Within PBE0-D3(BJ), the gas-phase reaction Hf(OMe)4(NHMe2) → Hf(OMe)4 + HNMe2 (remark: not checked against measurements) is found to have a bond dissociation enthalpy at 298 K of 69.1 kJ/mol and a reaction entropy at 298 K and 1 bar of 156 J/(mol K).
the gas-phase reaction Hf(NCO)(NMe2)3 → Hf(NMe2)3 + NCO was studied in ωB97M-V//PBE0-D3(BJ) (remark: not checked against measurements), where its bond dissociation enthalpy at 298 K equals 552.0 kJ/mol, its Gibbs energy of reaction at 298 K and 1 bar equals 502 kJ/mol, its Gibbs energy of reaction at 500 K and 1 bar equals 466 kJ/mol and its Gibbs energy of reaction at 700 K and 1 bar equals 430 kJ/mol.
Within ωB97M(2)//PBE0-D3(BJ), the gas-phase reaction TiF3Cl → TiF2Cl + F is found to have a bond dissociation enthalpy at 298 K of 541.7 kJ/mol.
Within PBE0-D3(BJ), the gas-phase reaction Hf(MeCp)(NH2)3 → Hf(MeCp)(NH2)2 + NH2 (remark: not checked against measurements) is found to have a bond dissociation enthalpy at 298 K of 410.0 kJ/mol and a reaction entropy at 298 K and 1 bar of 175 J/(mol K).
the gas-phase reaction PdCp(allyl) → Pd(allyl) + Cp was studied in ωB97M-V//PBE0-D3(BJ) (remark: not checked against measurements; unsure, as CCSD(T) disagrees), where its bond dissociation enthalpy at 298 K equals 303.3 kJ/mol, its Gibbs energy of reaction at 298 K and 1 bar equals 241 kJ/mol, its Gibbs energy of reaction at 500 K and 1 bar equals 198 kJ/mol and its Gibbs energy of reaction at 700 K and 1 bar equals 156 kJ/mol.
Within PBE0-D3(BJ), the gas-phase reaction CoCl2(CO) → CoCl2 + CO (remark: this method missed its lab check; a ground state's spin is unsure) is found to have a bond dissociation enthalpy at 298 K of 45.2 kJ/mol and a reaction entropy at 298 K and 1 bar of 113 J/(mol K).
the gas-phase reaction SeMe(NEt2) → SeMe + NEt2 was studied in CCSD(T)//PBE0-D3(BJ) (remark: not checked against measurements), where its bond dissociation enthalpy at 298 K equals 203.0 kJ/mol.
Within ωB97M(2)//PBE0-D3(BJ), the gas-phase reaction TiEt(OMe)3 → Ti(OMe)3 + Et is found to have a bond dissociation enthalpy at 298 K of 224.5 kJ/mol.
the gas-phase reaction GaFCl2 → GaFCl + Cl was studied in r2SCAN-D4//PBE0-D3(BJ) (remark: not checked against measurements), where its bond dissociation enthalpy at 298 K equals 396.7 kJ/mol.
Within r2SCAN-D4//PBE0-D3(BJ), the gas-phase reaction InMe2(NEtMe) → InMe2 + NEtMe (remark: not checked against measurements) is found to have a bond dissociation enthalpy at 298 K of 235.4 kJ/mol.
Within CCSD(T)//PBE0-D3(BJ), the gas-phase reaction Hf(SiCl3)Cl3 → HfCl3 + SiCl3 (remark: not checked against measurements) is found to have a bond dissociation enthalpy at 298 K of 266.0 kJ/mol.
the gas-phase reaction CoCp(vtms)(CO) → CoCp(CO) + SiMe3(vinyl) (vtms: vinyltrimethylsilane) was studied in CCSD(T)//PBE0-D3(BJ) (remark: a large T1 diagnostic), where its bond dissociation enthalpy at 298 K equals 158.5 kJ/mol.
Within ωB97M(2)//PBE0-D3(BJ), the gas-phase reaction NbF4(NEtMe) → NbF4 + NEtMe (remark: not checked against measurements) is found to have a bond dissociation enthalpy at 298 K of 308.5 kJ/mol.
Within ωB97M(2)//PBE0-D3(BJ), the gas-phase reaction GaMe(OH)2 → Ga(OH)2 + Me (remark: not checked against measurements) is found to have a bond dissociation enthalpy at 298 K of 322.0 kJ/mol.
the gas-phase reaction AlH3(NEtMe2) → AlH3 + NEtMe2 was studied in PBE0-D3(BJ) (remark: this method missed its lab check), where its bond dissociation enthalpy at 298 K equals 134.5 kJ/mol and its reaction entropy at 298 K and 1 bar equals 154 J/(mol K).
Within ωB97M-V//PBE0-D3(BJ), the gas-phase reaction BCl2(StBu) → BCl2 + StBu (remark: not checked against measurements) is found to have a bond dissociation enthalpy at 298 K of 433.7 kJ/mol, a Gibbs energy of reaction at 298 K and 1 bar of 378 kJ/mol, a Gibbs energy of reaction at 500 K and 1 bar of 339 kJ/mol and a Gibbs energy of reaction at 700 K and 1 bar of 301 kJ/mol.